Calculated properties

We ran PBEsol on rescaled r2SCAN geometries on a freestanding [2-1-10]-oriented nanowire, 0.97 nm in diameter, of rhenium (Re) [P6<sub>3</sub>/mmc] (14 atoms per repeat, 300 K, current along the wire) (remark: not checked against measurements) and found that its G<sub>ball</sub> is 13.3 G₀, its area-normalized ballistic conductance is 1.39 ×10¹⁵ S/m², its Sharvin conductance per unit area relative to the bulk value is 1.20 and its σ/σ<sub>bulk</sub> in the constant relaxation time approximation with τ = τ<sub>bulk</sub> is 1.13.
We ran r2SCAN meta-GGA on a freestanding [10-10]-oriented nanowire, 0.74 nm in diameter, of Pd<sub>2</sub>Al<sub>3</sub> [P-3m1] (20 atoms per repeat, as Al12Pd8, 300 K, current along the wire) (remark: not checked against measurements; partly reconstructed from the ideal cut; a lower structure may have been missed) and found that its ballistic electrical conductance for a chemical potential shift of -0.2 eV is 1.07 G₀, its ballistic electrical conductance for a chemical potential shift of -0.1 eV is 1.22 G₀, its ballistic electrical conductance for a chemical potential shift of +0.1 eV is 3.23 G₀ and its ballistic electrical conductance for a chemical potential shift of +0.2 eV is 2.56 G₀.
When a freestanding [111]-oriented nanowire, 0.81 nm in diameter, of OsAl [Pm-3m] (20 atoms per repeat, as Al10Os10, 300 K, current along the wire) is calculated with PBEsol on rescaled r2SCAN geometries (remark: not checked against measurements; partly reconstructed from the ideal cut; functionals differ widely on its moments), the G<sub>ball</sub> is 4.27 G₀, the area-normalized ballistic conductance is 0.639 ×10¹⁵ S/m², the Sharvin conductance per unit area relative to the bulk value is 0.459, the σ/σ<sub>bulk</sub> in the constant relaxation time approximation with τ = τ<sub>bulk</sub> is 0.199 and the G↑/(G↑ + G↓) in the ballistic limit (↑ = majority spin) is 48 %.
We ran r2SCAN meta-GGA on a free-standing 1.02 nm diameter [100] nanowire of HfN [Fm-3m] (32 atoms per repeat, as Hf16N16, 300 K, current along the wire) (remark: not checked against measurements) and found that its G<sub>ball</sub> is 8.57 G₀, its area-normalized ballistic conductance is 0.817 ×10¹⁵ S/m², its Sharvin conductance per unit area relative to the bulk value is 0.763 and its σ/σ<sub>bulk</sub> in the constant relaxation time approximation with τ = τ<sub>bulk</sub> is 0.539.